Computed values

Calculations on a cobalt interstitial defect (Co_i) in monoclinic hafnium dioxide (charge +3, spin 1, about Ci symmetry, nucleus: Hf with 7 O at 2.01 to 2.30 Å, 4.72 Å from the atom with the most spin, mean of 2 alike) with HSE06 hybrid DFT yield a Voronoi spin population of the atom of 0.002 electrons and an atomic d spin population ρd (PAW sphere) of 0.002 electrons.